Calculations on Sn4Ge2Se3Te3 in P2/m (+0.5% biaxial strain in the (001) plane) with PET-MAD-S 1.6 (machine-learned potential) yield an energy relative to the unstrained cell of 0.309 meV/atom and a mean in-plane stress, positive in tension of 0.342 GPa.
Calculations on LiCrO2 in C2/m (+1.5% biaxial strain in the (001) plane) with MACE-MPA-0 (machine-learned potential) (remark: doubtful) yield an energy relative to the unstrained cell of 4.323 meV/atom and a mean in-plane stress, positive in tension of 4.836 GPa.
Calculations on O3-NaScO2 in R-3m (+2.25% shear strain between [0001] and [1-100]) with PET-OMat-S (machine-learned potential) yield an energy relative to the unstrained cell of 0.796 meV/atom and a shear stress of 0.998 GPa.
With rev-vdW-DF2, we obtain for WMo2S2Te4 in P3m1 (+1% uniaxial strain along [11-20]) an energy relative to the unstrained cell of 0.978 meV/atom and a uniaxial stress, positive in tension of 1.390 GPa.
With WC, we obtain for O3-NaCoO2 in R-3m (+1% uniaxial strain along [1-100], other dimensions held) an energy relative to the unstrained cell of 0.910 meV/atom and a uniaxial stress, positive in tension of 3.083 GPa.
Calculations on MnS2 in P6_3mc (-3.6% biaxial strain in the (0001) plane) with r2SCAN+rVV10 (remark: doubtful) yield an energy relative to the unstrained cell of 25.32 meV/atom.
With r2SCAN, we obtain for YbCo2Ga2 in I4/mmm (-3% biaxial strain in the (001) plane, other dimensions held) an energy relative to the unstrained cell of 21.31 meV/atom and a mean in-plane stress, positive in tension of -7.634 GPa.
Calculations on ordered Cu2ZrTe2.5S0.5 in Cm (+4.5% biaxial strain in the (001) plane) with PET-OMAD-S (machine-learned potential) yield an energy relative to the unstrained cell of 24.88 meV/atom and a mean in-plane stress, positive in tension of 3.552 GPa.
Calculations on CBrN in Pmmn (+1.6% biaxial strain in the (010) plane, other dimensions held) with r2SCAN+D3(BJ) yield an energy relative to the unstrained cell of 1.318 meV/atom and a mean in-plane stress, positive in tension of 0.559 GPa.
Calculations on ordered SrSi0.5Ge0.5H6 in R-3m (+2.4% biaxial strain in the (0001) plane) with r2SCAN yield an energy relative to the unstrained cell of 2.756 meV/atom and a mean in-plane stress, positive in tension of 2.004 GPa.
With MACE-MPA-0 (machine-learned potential), we obtain for Sr2LaTaO6 in C2/m (-2% biaxial strain in the (001) plane) an energy relative to the unstrained cell of 6.512 meV/atom and a mean in-plane stress, positive in tension of -3.372 GPa.
With r2SCAN, we obtain for Zn2OCl2 in Fddd (+0.5% uniaxial strain along [001]) an energy relative to the unstrained cell of 0.157 meV/atom and a uniaxial stress, positive in tension of 0.480 GPa.
With PET-OMAD-S (machine-learned potential), we obtain for β-MgMoO4 (-1.5% biaxial strain in the (001) plane) an energy relative to the unstrained cell of 3.230 meV/atom and a mean in-plane stress, positive in tension of -2.607 GPa.
Calculations on Sc3CoPt2 in P4/mmm (+0.75% biaxial strain in the (001) plane) with CHGNet 0.3.0 (machine-learned potential) yield an energy relative to the unstrained cell of 0.036 meV/atom and a mean in-plane stress, positive in tension of 0.106 GPa.
Calculations on Sb4Te3 in R-3m (-1.5% uniaxial strain along [11-20]) with HSE06 yield an energy relative to the unstrained cell of 1.358 meV/atom and a uniaxial stress, positive in tension of -0.873 GPa.
With PBEsol, we obtain for RuAsSe in P2_1 (+3% biaxial strain in the (001) plane) an energy relative to the unstrained cell of 31.43 meV/atom and a mean in-plane stress, positive in tension of 9.235 GPa.
Calculations on ordered Cs0.5K0.25Rb0.25Mg0.5Cd0.5Sb in Fmm2 (+2.4% uniaxial strain along [100]) with PET-OMAD-S (machine-learned potential) yield an energy relative to the unstrained cell of 2.182 meV/atom and a uniaxial stress, positive in tension of 0.860 GPa.
With PBEsol, we obtain for Na4Cd4P2BiSb in Pm (+1.12% shear strain between [100] and [010]) an energy relative to the unstrained cell of 0.174 meV/atom and a shear stress of 0.210 GPa.
With r2SCAN+D3(BJ), we obtain for TiPt2S5Se in P3m1 (+2% biaxial strain in the (0001) plane, other dimensions held) an energy relative to the unstrained cell of 10.28 meV/atom and a mean in-plane stress, positive in tension of 4.274 GPa.
Calculations on Ta2SnO6 in C2/c (+2% uniaxial strain along [010], other dimensions held) with r2SCAN yield an energy relative to the unstrained cell of 3.484 meV/atom and a uniaxial stress, positive in tension of 4.267 GPa.
With PET-OMat-S (machine-learned potential), we obtain for ZnSnSb2 in I-42d (+3% uniaxial strain along [100]) an energy relative to the unstrained cell of 3.185 meV/atom and a uniaxial stress, positive in tension of 1.075 GPa.
Calculations on Rh8Ge in I4/mmm (-1.5% biaxial strain in the (110) plane) with CHGNet 0.3.0 (machine-learned potential) yield an energy relative to the unstrained cell of 2.875 meV/atom and a mean in-plane stress, positive in tension of -2.327 GPa.
With PBEsol, we obtain for HfSi4C4Sn in Cm (+3% biaxial strain in the (001) plane) an energy relative to the unstrained cell of 18.38 meV/atom and a mean in-plane stress, positive in tension of 6.479 GPa.
With PET-OMat-S (machine-learned potential), we obtain for In3GaAs2Sb2 in Pmm2 (-1.5% biaxial strain in the (001) plane) an energy relative to the unstrained cell of 2.852 meV/atom and a mean in-plane stress, positive in tension of -0.975 GPa.